4H-SiC, silicon vacancies, 4H structure, h site of the Si sublattice, defect charge +2, 1 × 10^20 defects per cm³, scattering by free carriers omitted, mean over directions by HSE06 (partly with r²SCAN force constants) + T-matrix and Boltzmann transport (remark: the same calculation in r2SCAN missed its lab check on dopants that give free carriers; the defect's scattering is probably a little low; the change in the bonds probably reaches beyond the atoms calculated; from a small supercell, whose images affect the defect strongly; a lower structure may have been missed; this charge state may not be the stable one) => loss of lattice thermal conductivity (LTC) at 300 K 71 %, defect-induced thermal resistivity at 300 K 5.3 m K/kW